DFT results

compound, space group, case, method, remark, result
aqueous oxidation of the Si-H bond of Si(SiH₃)F₂-H (a cluster model of silicon) by peracetic acid with HF, -, "extra explicit H2O: 3, etchant: 1 M and preassociated, oxidation: multistep", ωB97M-V/C-PCM//B3LYP-D4, this method missed its lab check, "complexation free energy at 25 °C (reactant complex minus separated reactants) 18.8 kJ/mol; relative Gibbs energy of the intermediate adduct (25 °C, separated reactants taken as zero) 47.6 kJ/mol; G(TS2) − G(separated reactants) for H–O bond making, Si–H and O–O bond breaking and H transfer at 25 °C 88.1 kJ/mol; Gibbs free energy of the product complex relative to the separated reactants at 25 °C -439.0 kJ/mol"
fluorinated monoclinic HfO₂(1̄11) surface (18.3 F/nm²), -, "O atom (bonded to C, and to Hf of the surface) of intact adsorbed CoCp(CO)2, at a coverage of 0.76/nm²", r2SCAN ΔSCF on r2SCAN+rVV10 geometries, "its lab check passed, but had no case like this; the surface is metastable, as it has a lower form; a bond of the surface opens", "O 1s BE (vs. E_vac of the adsorbate-free surface, one-point calibration to experiment) 539.61 eV; oxygen 1s core-electron binding energy shift (ΔCEBE) from the same level in the substrate 1.78 eV; initial-state contribution to the O 1s core-level shift relative to the substrate peak 1.20 eV; final-state relaxation term in BE(O 1s) − BE(substrate O 1s) 0.58 eV"
amorphous SiO₂ bearing 1.4 free OH groups per nm², -, "reaction Si* + 4 iPrOH(g) → Si vacancy holding 4 H + Si(OiPr)4(g) at a top Si atom (originally bonded to 4 O), 1.45 nm² supercell", ωB97M-V//r2SCAN+rVV10, "r2SCAN+rVV10 missed its lab check on which materials etch; a state may be metastable; another Si also takes a fifth neighbour, which the equation doesn't show; one patch of a glass that a learned potential made; the site is in a strained three-membered ring; the surface is metastable, as it has a lower form", total reaction energy per atom removed -2.64 eV
polar Pca2₁ phase of Hf₀.₅Zr₀.₅O₂ with 6.25 cat.% Ca and compensating vacancies on 3.12% of O sites, -, "in-plane lattice fixed to the polar phase's (111) plane at -2% biaxial strain, most stable orientation of this phase, one Hf₁₅Zr₁₅Ca₂O₆₂ special quasirandom structure", r2SCAN+rVV10, -, effective coordination number (ECN) of O 3.4; mean interatomic distance from O to its bonded neighbors 2.122 angstrom
ordered Hf₀.₅Zr₀.₅O₂, "Pc, #7", "Sr_Hf-N_O pair, polar orthorhombic phase, Hf and Zr in alternate (001) planes, charge 0, spin 1/2, on the O site with 2 Hf and 1 Zr at a mean 2.11 Å, about C1 symmetry, nucleus: Zr with 6 O at 1.99 to 2.26 Å and 1 N at 2.19 Å, 2.19 Å from the atom with the most spin", hybrid DFT (HSE06), the isotropic part is numerically unsure by about 3 MHz; the isotropic part lacks core polarization, ⁹¹Zr isotropic hyperfine coupling constant 8.62 MHz
"initially bare Mo(110), then modified (added H: 1.2 per nm²)", -, "recoil ejection of Mo from the surface, kick along the outward normal to the Mo atom, which has 10 Mo-Mo and 1 Mo-H bonds to the surface and lies 1.11 Å below the highest atom, 0.84 nm² cell at 0 K, one trajectory after a recoil of 7.981 eV", r2SCAN molecular dynamics, -, potential energy change at 13.99 fs 0.94 eV; potential energy change at 27.19 fs 2.09 eV; potential energy change at 42.59 fs 3.21 eV; potential energy change at 60.19 fs 4.32 eV; potential energy change at 79.99 fs 5.37 eV; potential energy change at 106.39 fs 6.32 eV
P63mc phase of GaN incorporating 2.7×10²¹ In atoms per cm³ in place of 6.25% of its Ga atoms, -, "non-SOC calculation, ordered array of neutral impurities, host at its undoped r2SCAN lattice constants", LAK on r2SCAN geometries, not checked against measurements, "conduction band velocity normalized to the undoped band's at the level one electron per dopant would reach (corrected for the dopant array's band folding) 0.98; spectral weight retained by the unfolded CB at the energy that one electron per dopant would fill it to 96 %; In character of the conduction band at the Fermi level corresponding to one electron per dopant 6.3 %; percentage contribution of the replaced atom to the undoped conduction band, at the level it would fill to if each dopant gave one electron 2.3 %"
Si-Si bond cleavage in SiH₂(SiH₃)-SiH₃ (a cluster model of silicon) by F⁻ in aqueous solution, -, "associative pathway, 2 additional explicit waters, etchant concentration 1 mol/L", B3LYP-D4/C-PCM, "this method missed its lab check; rough, as its top isn't a saddle", "Gibbs free energy rise ΔG (25 °C, between the two barrier-defining points of ωB97M-V) 107.8 kJ/mol"